Calculations on TiWN(110) surface (#109) (6.0 Å film) with r2SCAN+SOC yield a surface energy per unit area of 3.02 J/m².

With MS-B86bl, we obtain for a Sn$_\text{Al}$ center in MgSc$_2$Ru$_4$Al (#123) (1 in 4) (remark: doubtful: it includes the strain energy of another functional's geometry) a substitutional energy of 0.26 eV.

Calculations on a Si$_\text{i}^{0}$ center in SnGeSi$_4$N$_8$ (#82) (56-atom cell) with DD-r2SCANH yield a theoretical maximum bandgap in the neighbourhood of the Fermi energy of 2.544 eV and a theoretical highest occupied to lowest unoccupied eigenvalue gap of 2.544 eV.

Calculations on Nb$_2$O$_5$ (#59) with rVV10 yield an E$_f$ of -2.84 eV/atom. When Nb2O5 (phase not stated) is measured, the formation enthalpy is -1905 kJ/mol (298 K).

With DFT-LDA, we obtain for a Sb$_\text{Te}$ center in Mg$_2$TeCl$_2$ (#166) (14.3% Sb) (remark: doubtful: the moment doesn't fit the electron count, so bands are partly filled on this k-mesh) a total magnetization of the cell of 0.554 μB and a largest atomic spin magnetic moment of 0.217 μB.

Calculations on a 2D sheet of Nb$_2$IrS$_6$ (#12) (2 layers) with rMS-RPBEl (remark: doubtful) yield a work function of 4.84 eV.

Calculations on Sm$_3$YRh$_4$ (#229) with r²SCAN yield a near-Fermi-level density of states (DOS, window half-width ≈ 0.4 eV) of 1.484 states/eV per atom, a spin polarization near the Fermi level of 66.22 %, a largest atomic spin magnetic moment of 5.244 μB and a ΔE$_{mix}$ vs. Pm$\bar{3}$m SmRh and Pm$\bar{3}$m YRh of -32.76 meV/atom.

Calculations on Ta$_3$Nb$_5$N$_6$ (#38) with r²SCAN yield an E$_f$ of -1.10 eV/atom.

With WC, we obtain for the (100) surface of Ti2PtSi2 (P4/mbm) (12.4 Å film) a work function of 3.72 eV.

Calculations on a N$_\text{O}$ center (6-fold site) in Sr$_6$NbO$_8$ (#139) (1 in 16) with r²SCAN yield a unit-cell parameter a of 7.178 angstrom, a c of 10.16 angstrom, a mean distance between the dopant and its 6 nearest neighbours of 2.512 angstrom and a volume change per atom of 1.289 %.

Calculations on La$_3$Pt$_2$NiZnSn$_2$(110) surface (#38) (7.8 Å film) with GGA-PBEsol yield a surface energy per unit area of 1.30 J/m².

With HSE, we obtain for a V$_\text{Ge}^{0}$ center (site 2 of 3) in Sr$_2$PtNi$_3$Ge$_4$ (#115) (30-atom cell, from the pure elements) (remark: doubtful: it includes the strain energy of another functional's geometry) a formation enthalpy of 1.96 eV.

With PET-MAD-S 1.6 (machine-learned potential), we obtain for PdCu$_5$Zn$_6$(010) surface (#65) (17.2 Å film) a surface energy per unit area of 1.46 J/m².

With HSE, we obtain for a Nb$_\text{In}^{0}$ center in Nb$_3$In (#123) (32-atom cell) a near-Fermi-level density of states (DOS, window half-width ≈ 0.4 eV) of 0.546 states/eV per atom.

With r²SCAN, we obtain for a V$_\text{Sn}^{0}$ center (site 2 of 3) in In$_2$Sn$_3$S$_7$ (#11) (48-atom cell) (remark: doubtful) a theoretical maximum bandgap in the neighbourhood of the Fermi energy of 0.317 eV.

With SG4, we obtain for a neutral As-on-Sn antisite in Cd2Sn2AsSb3 (C2) (32-atom cell) a theoretical highest occupied to lowest unoccupied eigenvalue gap of 0.000 eV.